Simulation summary

In2MnZr6 (space group No. 189) / DFT (PBEsol) / lattice constant a: 8.040 Å / lattice constant c: 3.336 Å / density: 7.399 g/cm³ / mean distance to the nearest neighbour: 2.827 Å / mean distance from In to its 11 nearest neighbours: 3.102 Å
Mo2W2TaSi10 (space group No. 139), Sn_Si (next to 5 Si, 1 Ta and 4 W), with 2.5% tin / r2SCAN meta-GGA / lattice constant a: 3.228 Å / lattice constant c: 39.59 Å / mean distance from the doped site to its 10 nearest neighbours: 2.719 Å / change in volume per atom: 1.158 %